Computed values

Calculations on Sb substituting for Si at the (011) twin boundary in C54 TiSi2 (one solute atom per 1.13 nm², with a the shortest axis and c the longest) with RPBE (remark: not checked against measurements) yield an energy of the solute at its most stable segregation site minus that on a substitutional site in bulk TiSi2 of -0.13 eV.